With r²SCAN+rVV10, we obtain for Y5Se5S2 [No. 12] an avg. Im ε_inter for λ from 800 to 2500 nm of 3.7.
Calculations on La2AlSn [No. 38] with r2SCAN yield an avg. Im ε_inter for λ from 800 to 2500 nm of 17.
With r2SCAN, we obtain for Nd3B2N4 [No. 71] an avg. Im ε_inter for λ from 800 to 2500 nm of 2.9.
Calculations on HfTi5C5 [No. 12] with r2SCAN yield an avg. Im ε_inter for λ from 800 to 2500 nm of 25.
Calculations on Y2PtGe [P21/m] with r2SCAN yield an avg. Im ε_inter for λ from 800 to 2500 nm of 27.
With r2SCAN, we obtain for Sr2ZnGa3 [No. 8] an avg. Im ε_inter for λ from 800 to 2500 nm of 20.
With r2SCAN, we obtain for Mg4IrPt3 [No. 123] an avg. Im ε_inter for λ from 800 to 2500 nm of 46.
With r2SCAN, we obtain for Mg2TiRh3 [No. 65] an avg. Im ε_inter for λ from 800 to 2500 nm of 36.